Computed values

Formula & Case & Functional & Remark & Reaction barrier from the adsorbed state [eV] & Apparent barrier (transition state vs. separated reactants) [eV] \\
\hline
H-passivated Si(110) with a single H bonded to every outermost Si atom & reaction Si-H* + SiH3Cl → Si-SiH3* + HCl, supercell area of 1.25 nm² & optB88-vdW//r2SCAN+rVV10 & r2SCAN+rVV10 missed its lab check on barriers & 2.22 & 1.93 \\
a-SiO$_{2}$ substrate with 4.1 OH per nm² after the Ru(PhEt)(Et-chd) precursor has reacted with a surface O-H group to give bound O-Ru(PhEt)(Et-chd·H) & reaction Ru(PhEt)(Et-chd·H)* + H2 → RuH(PhEt)* + Et-chd·H2, supercell area of 1.45 nm² & ωB97M-V//r2SCAN+rVV10 & not checked against measurements; a higher saddle may lie on the way; a lower path may exist; one patch of a glass that a learned potential made; the precursor's own reaction is doubtful; the slab has a lower form & 0.67 & 0.58 \\